First-principles data

Task: estimate the harmonic transition-state theory on r2SCAN+rVV10//rev-vdW-DF2 result for the decomposition of surface-bound BHCl2 to surface-bound BCl2 and hydrogen adatom on Rh(211) (remark: the same calculation in rev-vdW-DF2 missed its lab check on barriers; the slab's lower magnetic state isn't used).
Answer: log10 k_fwd (s⁻¹) at 200 °C 12.5, log10 k_fwd (s⁻¹) at 300 °C 12.7, log10 k_fwd (s⁻¹) at 400 °C 12.8, base-10 logarithm of the per-site reverse rate constant in s⁻¹ at 300 °C and unit coverages 9.1 and log10 of the probability of reaction per surface impingement from the gas at 300 °C 0.0

Task: estimate the r2SCAN-D4//ωB97X-D3(BJ) result for gaseous SiHMe3 (name: trimethylsilane) (remark: not checked against measurements).
Answer: vertical ionisation energy (VIE) 10.28 eV and adiabatic ionization energy (AIE) 9.39 eV

Task: estimate the PBE0-D3(BJ) result for gaseous ZrI(NMe2)3.
Answer: dipole moment of the molecule, μ 4.05 D, orbital energy of the HOMO -6.48 eV, theoretical H-L gap 6.06 eV, zero-point vibrational energy (ZPVE) 643.2 kJ mol⁻¹, S°(298 K) 569 J/(mol K) and wavenumber of the strongest IR-active mode in the harmonic approximation 2982 cm-1

Q: What does RPBE//rev-vdW-DF2 give for ZrBr3 in No. 193 (remark: not checked against measurements; has imaginary modes; open d shells are described poorly without a U)?
A: The enthalpy of formation at 298 K from solid Zr and Br2 gas at 1 bar (harmonic approximation) is -1.361 eV per atom.

Task: estimate the RPBE + dilute-defect thermodynamics with r2SCAN vibrations result for Lu_Al antisite paired with an Al interstitial in Al2Lu in No. 227 (most stable of the geometries considered) (remark: not checked against measurements).
Answer: log10 of the equilibrium defect site fraction (per lattice site) at 400 °C, on-stoichiometry -29.6, lg c_d at thermal equilibrium, 400 °C, +0.2 at.% Al off stoichiometry, c_d per lattice site -34.3 and lg c_d at thermal equilibrium, 400 °C, +0.2 at.% Lu off stoichiometry, c_d per lattice site -24.9

Task: estimate the hybrid DFT (HSE06) result for zinc-blende InP in No. 216.
Answer: P self-force constant (same in all directions) 10.9 eV/Å²

Task: estimate the r2SCAN with semicore states result for an O atom (bonded to 1 Ga and 2 Zn at 1.81 to 1.92 Å) in amorphous oxide with a metal composition of In:Ga:Zn = 1:3:2 (pristine, quenched model 7) (remark: such values missed their lab check; a learned potential made the glass).
Answer: electric quadrupole coupling constant C_Q of the O-17 nucleus 5.74 MHz

Task: estimate the r2SCAN+rVV10 result for an O atom (in C5HF6O2; bonded to C, and to Zr of the surface; one of 2 alike) of reacted hexafluoroacetylacetone (enol) (split into C5HF6O2 (on Zr) and H (on O)) on bare monoclinic ZrO2(-111) (coverage 0.75 per nm²) (remark: other products may be lower).
Answer: bonded O–C distance 1.26 angstrom, d(O–Zr_surf) 2.28 angstrom and height relative to the topmost heavy atom of the surface before adsorption 0.6 angstrom